Computed values

Within PBEsol, a single Pt adatom on Ir(111) under 3% of biaxial tension (remark: not checked against measurements) is found to have a ΔE_hop, easy direction of 0.331 eV.
Within HSE06, an Os_In center in c-indium oxide (charge +3, spin 1, on the In site with 6 O at a mean 2.19 Å, about C2 symmetry, nucleus: In with 6 O at 2.10 to 2.38 Å, 3.92 Å from the atom with the most spin, mean of 2 alike) (remark: the isotropic part lacks core polarization) is found to have a ¹¹⁵In hyperfine A-tensor eigenvalue with the smallest absolute value of 5.80 MHz, an indium-115 hyperfine tensor eigenvalue with the second-largest absolute value of 6.00 MHz and a principal ¹¹⁵In hyperfine coupling constant of largest magnitude of 7.14 MHz.
Within r2SCAN, an O atom (bonded to 2 In and 1 Zn; to 2 In and 2 Zn without the defect; 2.92 Å from the defect) at an O vacancy (charge 0; the missing O was bonded to 1 In, 1 Ga and 1 Zn; nearest metals Ga at 1.4 Å, Zn at 1.6 Å, In at 2.1 Å, Zn at 3.3 Å and Zn at 3.4 Å) in non-crystalline In–Ga–Zn oxide with [In]:[Ga]:[Zn] = 5:1:3 (remark: such values missed their lab check; a learned potential made the glass) is found to have a C_Q(¹⁷O) of 4.78 MHz and an electric-field-gradient (EFG) asymmetry η of 0.59.
the exit-channel complex of the protolysis NbH₂F₃(g) + H₂(g) → NbH₃F₂(g) + HF(g) (singlet) was studied in PBE0-D3(BJ)//ωB97X-D3(BJ) (remark: not checked against measurements), where its enthalpy relative to the separated reactants at 298 K equals 83.5 kJ mol⁻¹.
Within r²SCAN+rVV10, hexafluorobutadiene on a clean Pd(111) surface (coverage 0.95 per nm², intact) is found to have a min. d(C–Pd), adsorbate C to surface Pd of 2.00 Å, a largest adsorption-induced change in C-C bond length of 0.182 Å and a largest change in C-F bond length on adsorption of 0.048 Å.
A Zn atom (bonded to 5 O; 2.84 Å from the defect) at interstitial H (charge +1; as a hydroxyl; nearest metals Ga at 2.5 Å, Zn at 2.6 Å, Zn at 2.8 Å, In at 2.9 Å and In at 2.9 Å) in non-crystalline In–Ga–Zn oxide with [In]:[Ga]:[Zn] = 2:3:1 was studied in LAK on r²SCAN geometries (remark: such values missed their lab check; a learned potential made the glass), where its C_Q (e²qQ/h) of ⁶⁷Zn equals -13.3 MHz.
a terminal O atom attached to only one Si near the a-SiO₂/monolayer MoS₂ heterointerface (1.1 Å into the amorphous SiO2 from interface 1) was studied in HSE06+D3(BJ) (remark: one site in one model; shallow levels aren't counted; includes a wider rearrangement of the stack; a charge that is stable in HSE06 wasn't tried in r2SCAN; the defect moves or rebonds away from this site), where its charge state of lowest formation energy for EF at the MoS₂ monolayer VBM equals 1 e and its thermodynamically stable charge state q at EF = Ec of monolayer MoS₂ equals -1 e.
Pd on Zr's site in ZrB2 [P6/mmm] (rich limits set by the pure elements or spontaneous vacancies, ignoring other compounds) was studied in r2SCAN (remark: not checked against measurements; may not be converged with the cell's size), where its dissolution energy of Pd from bulk Pd (Zr-rich) equals 5.08 eV and its dissolution energy of Pd from bulk Pd (B-rich) equals 1.88 eV.
Within PBEsol, the band of the Si-I stretch of I bonded to Si (mixed with the skeletal bend at SiH2 bonded to I and O; one mode per cell) at the reacting site before the step O-SiH2I* + H2O → O-SiH2(OH)* + HI (earlier: SiH2I2 binds at O-H and loses I as HI) on α-cristobalite SiO₂(101) slab bearing 4.9 single silanols (≡Si-OH) per square nanometer of surface (1.6 nm² cell) (remark: not checked against measurements; less sure, as it couples to atoms that were held; rough, from few k-points) is found to have an IIR per cell (in-plane, x + y) of 81 km/mol.
the aqueous cleavage of the Si-P bond of SiH2(OH)-PH2 (a cluster model of phosphorus-doped silicon) by F⁻ with NH4⁺ (3 further explicit waters, etchant at 1 mol/L, its parts already together, associative path) was studied in ωB97M-V/SMD//B3LYP-D4 (remark: this method missed its lab check), where its electronic energy of the post-reaction complex with respect to the separated reactants equals -94.0 kJ mol⁻¹.
Within a mean-field microkinetic model on RPBE//rev-vdW-DF2 (worse than guessing on published processes), thermal ALD of nickel films on Ni(111) from Ni(CO)₄, with CH₃CH₂OH as the second reactant (doses: 10 Pa for 2 s then 100 Pa for 10 s, with 5 s purges) (remark: this model missed its lab check; the model has no sink for the precursor's carbon, so any that stays limits growth; unlimited, CVD-like growth from an endless supply of gas, with solid C favoured) is found to have a net Ni atom uptake per ALD cycle at 300 °C of 170000 atoms/nm² and a net Ni atom uptake per ALD cycle at 400 °C of 160000 atoms/nm².
Within ωB97M-V//ωB97X-D3(BJ), the reactant complex of the gas-phase abstraction Al(CH3CH(CH3)O)(CH3)2 + O → Al(CH3C(CH3)O)(CH3)2 + OH (triplet) (remark: not checked against measurements) is found to have an enthalpy relative to the separated reactants at 298 K of -145.8 kJ mol⁻¹.
Within harmonic transition-state theory on r²SCAN+rVV10//rev-vdW-DF2, the reaction MoH2(EtCp)2* → MoH2(cyclo[C(CH2CH2)CHCHCHCH])(EtCp)* + H* on Mo(110) precovered with 9.1 CO per nm² (1.75 nm² cell) (remark: the same calculation in rev-vdW-DF2 missed its lab check on clean surfaces' barriers; the barrier may be far too high, as the path may not begin at the reactant's lowest pose; may be too fast, as any rise to the separated fragments isn't counted) is found to have a common logarithm of the reaction probability per surface collision from the gas phase at 300 °C, layer blocking not included of 0.0.
Within r2SCAN, AlAs (F-43m) with S replacing 1.56% of the As atoms (3.4×10²⁰ cm⁻³) (periodic array of neutral dopants, at the undoped r2SCAN lattice) (remark: not checked against measurements) is found to have a mean lattice strain Δa/a on cell relaxation of -0.094 %, a linear lattice dilation per unit dopant density of -2.75 Å3 and a calculated bandgap shift caused solely by the dopants' lattice strain of -0.004 eV.
the gas-phase oxidative addition Ir(CH2CHCH2)(CO)3 + SiH2Cl2 → IrH(CH2CHCH2)(SiHCl2)(CO)3 was studied in PW6B95-D3(BJ)//ωB97X-D3(BJ) (remark: the same calculation in ωB97M-V missed its lab check on transition metals' reaction enthalpies), where its ΔrH(298 K) equals -51.4 kJ mol⁻¹.
Within r2SCAN, a Zn_Al center in Ta₂AlC [P6₃/mmc, no. 194] (remark: not checked against measurements) is found to have a defect formation energy of dissolved Zn, chemical potentials fixed by bulk Zn and bulk Al of 0.50 eV.
Within r2SCAN, Bi at the Mo/SiO₂ coincidence phase boundary, (110) plane of Mo against the O-terminated (0001) plane of α-quartz SiO₂ (substituting for Mo 0.6 Å from the interface plane, one solute atom per 1.19 nm², matched at 17:6 surface cells, rotated by 4.7°, SiO2 strained by -0.9% and -4.3%) (remark: not checked against measurements; an idealized interface, with no sites tried inside the SiO2; the partner has distorted) is found to have a segregation energy relative to a substitutional site in bulk Mo (negative = favorable segregation) of -1.69 eV.
Within r²SCAN on r²SCAN+rVV10 geometries, an unsupported r-HfO₂(111) film (R3, 5 cation layers) (indexed on a 5.1 × 5.1 × 5.1 Å cell, with 2 × (O replaced by NH) on each face per 44 Å² cell, faces named by its polarization as cut) (remark: not checked against measurements; the film left that phase as it relaxed, and what it became depends on the search; rough, as the bare film leaves this phase) is found to have a formation energy per NH replacing one O of the pristine slab, using NH₃ and producing H₂O (negative if favorable) of 1.072 eV.
the splitting of surface-bound SiH₂Cl₂ into adsorbed SiH₂Cl and one chlorine adatom on the silicon-terminated (111) face of NiSi₂ precovered with 15.6 nickel atoms per square nanometer (1.15 nm² cell) was studied in harmonic transition-state theory on RPBE//rev-vdW-DF2, where its log10 of the reverse rate coefficient in s⁻¹ per surface site at 300 °C, for unit coverages of the reacting species equals 8.6 and its log10 of the reactive sticking coefficient at 300 °C equals -0.8.
6-atom Nb cluster on the clean buckled-dimer Si(100)-p(2×2) surface (lowest form found, unreacted with the surface) was studied in PBEsol (remark: the same calculation in r2SCAN+rVV10 missed its lab check; an atom lies within the surface; rests on an intact structure that is metastable against reacting with the surface; the program warned about an electronic state; the flat form isn't level), where its average energy per atom needed to remove all atoms of the cluster from the surface to vacuum as free atoms equals 7.12 eV.
Within PBEsol ΔSCF on r²SCAN+rVV10 geometries, a Si atom (in C7H20NSi, which has no bond to the surface; bonded to 3 C and N) of reacted SiMe3(NEt2) (turned into C7H20NSi (with H from the slab, with no bond to the surface)) on hydroxylated anatase TiO2(001), with 4.7 terminal OH per nm² (coverage 0.78 per nm²) (remark: its lab check passed, but had no case like this; the real surface's full reconstruction is left out; other products may be lower) is found to have a Si 2p3/2 binding energy (referenced to the vacuum level of the adsorbate-free surface, calibrated to one measured line) of 107.21 eV.
Within r²SCAN+rVV10, a PtSSe monolayer (S-Pt-Se from the bottom) on PtSe₂, the upper layer displaced by 5/6 of the long diagonal of the cell relative to AbC CaB stacking (sites lettered from the bottom, anions in capitals, strained to a common lattice, AbC AbC is at 1/3) (remark: not checked against measurements) is found to have a relative energy with respect to AbC AbC stacking of 84.93 meV per unit cell, an interlayer spacing d (between the facing atomic planes) of 3.423 Å and a potential step (top vacuum minus bottom vacuum) of 595.7 mV.
Within LAK on r²SCAN geometries, a Zn atom (bonded to 4 O at 1.92 to 2.14 Å) in amorphous In-Ga-Zn oxide (In:Ga:Zn = 3:2:1) (defect-free, quenched sample 3) (remark: such values missed their lab check; a learned potential made the glass) is found to have a C_Q (e²qQ/h) of ⁶⁷Zn of 25.1 MHz.
Within PBEsol on rescaled r²SCAN geometries, one additional C atom incorporated in an amorphous W₄N matrix (mean over cells, without zero-point energy) (remark: not checked against measurements; the glass itself settled at a site, which makes this unsure; a cell of the glass isn't fully settled; the settled glass's own saddles weren't calculated, which makes the barrier unsure; a most stable site has a host atom moved to another place, and a lower one may have been missed; for H in metallic glasses such barriers are mostly above the measured ones; a learned potential made the glass) is found to have an activation energy for diffusion Qd of 2.47 eV.
A Zn atom (bonded to 4 O at 1.89 to 2.14 Å) in non-crystalline In–Ga–Zn oxide with [In]:[Ga]:[Zn] = 1:1:2 (defect-free, quenched sample 8) was studied in LAK on r²SCAN geometries (remark: such values missed their lab check; a learned potential made the glass), where its C_Q (e²qQ/h) of ⁶⁷Zn equals 28.0 MHz.
A C atom (in C6H5CoO; bonded to O and Co, and to Pt of the surface) of the adsorbed product of the step CoCp(CO)2 → Co(C5H5)(CO)* + CO* on bare Pt(111) (coverage 0.94 per nm²) was studied in PBEsol ΔSCF on r²SCAN+rVV10 geometries (remark: not checked against measurements; not fully relaxed in its magnetic state; the product may have lower forms), where its C 1s binding energy plus the adsorbate-free surface's work function, minus the 1s binding energy of C bonded to O and Co in gas-phase CoCp(CO)2 equals -1.21 eV.
Within LAK on r²SCAN geometries, a Ga atom (neighbours O at 1.82, 1.85, 1.86 and 1.87 Å; nearest metal Ga at 3.05 Å; 5.21 Å from the defect) at an O vacancy holding one H (charge 0; as H on metal; the missing O was bonded to 4 Ga; nearest metals Ga at 1.7 Å, Ga at 2.2 Å, Ga at 2.2 Å, Ga at 2.3 Å and Ga at 3.4 Å) in am-Ga₂O₃ (remark: not checked against measurements; a learned potential made the glass; the isotropic part lacks core polarization; this form is never the stable one in HSE06) is found to have a ⁶⁹Ga isotropic hyperfine coupling constant of 86.0 MHz, a gallium-69 principal hyperfine value of least magnitude of 83.0 MHz, an intermediate-magnitude principal component of the gallium-69 hyperfine interaction of 84.0 MHz and a ⁶⁹Ga HFC tensor principal value of greatest magnitude of 90.0 MHz.
Within PBEsol on HSE06 geometries, the Zr_Al-Ca_Al associate in corundum (alumina) (charge -1, spin 1/2, about C3 symmetry) is found to have a sum of Al atomic spin populations of 0.03 electrons, a sum of Ca atomic spin populations of 0.07 electrons, a sum of O atomic spin populations of 0.29 electrons and a sum of Zr atomic spin populations of 0.61 electrons.
the fragmentation of surface-bound SiH₃CH₃ into CH₃ and SiH₃ adsorbates on Si-terminated Mo₃Si(110) after preadsorption of 7.4 × 10¹⁴ Br atoms/cm² (1.35 nm² cell) was studied in rev-vdW-DF2 (remark: this method missed its lab check on clean surfaces' barriers; the layer rearranges into a higher form than its reference, and a lower one may exist; an adsorbed state may be short-lived), where its reverse activation barrier from the separately adsorbed products equals 0.09 eV.
Within r²SCAN with semicore states, an O atom (bonded to 1 In, 1 Ga and 1 Zn at 1.82 to 2.17 Å) in non-crystalline In–Ga–Zn oxide with [In]:[Ga]:[Zn] = 3:1:1 (defect-free, quenched sample 6) (remark: such values missed their lab check; a learned potential made the glass) is found to have a C_Q(¹⁷O) of 4.74 MHz.
Within PBEsol ΔSCF on r²SCAN+rVV10 geometries, a Cl atom (bonded to Ti of the surface) of the adsorbed product of the step BCl3 → BCl2* + Cl* on clean (100) surface of TiN (coverage 0.86 per nm²) (remark: its lab check passed, but had no case like this; the product may have lower forms) is found to have a Cl 2p3/2 BE (vs. EF, one-point calibration to experiment) of 197.99 eV.
a Si dangling bond (backed by three O) with added OH near the interface of SiO2 on Si(001) (model 2) (2.6 Å into the amorphous SiO2 from interface 1) was studied in HISS (remark: one site in one model; the site was built around H, so may be tight; a lower structure may be missing; its depth differs with its charge; not checked against measurements), where its OH binding energy (positive = bound) vs. the free radical, charge state 0 before and after equals 6.04 eV, its binding energy of OH relative to the free radical (positive = bound), Fermi energy at the Si gap centre equals 6.04 eV and its binding energy (positive if bound) relative to a free OH radical, Fermi level at the CBM of Si equals 6.04 eV.